Simulation summary

pristine surface of amorphous Al2O3, surface Al atom (bonded to 5 O; 2.4 Å below the adsorbate-free surface's top heavy atom) beside intact adsorbed ZnEt2, coverage 0.90 × 10¹⁴ cm⁻² by r2SCAN ΔSCF on r2SCAN+rVV10 geometries (remark: its lab check passed, but had no case like this; one small patch, and a learned potential made the glass; its calibration, in a metal, may not carry over; at best metastable, as a reacted form is lower; a bond of the surface opens) => EB(Al 2p3/2) (adsorbate-free surface E_vac = 0, calibrated to one experimental line) 80.51 eV
pristine aluminum (111) substrate, Al atom (in C2H6Al; bonded to 2 C, and to 2 Al of the surface) of the adsorbed product of the step AlHMe2 → AlMe2* + H*, coverage 0.91 × 10¹⁴ cm⁻² by r2SCAN ΔSCF on r2SCAN+rVV10 geometries (remark: its lab check passed, but had no case like this; the product may have lower forms) => BE(Al 2p3/2) relative to the Fermi edge with single-line experimental calibration 72.33 eV, ΔBE(Al 2p3/2) vs. the substrate peak -0.32 eV, initial-state component of the Al 2p3/2 binding energy shift with respect to the substrate line -0.65 eV, final-state relaxation term in BE(Al 2p3/2) − BE(substrate Al 2p3/2) 0.33 eV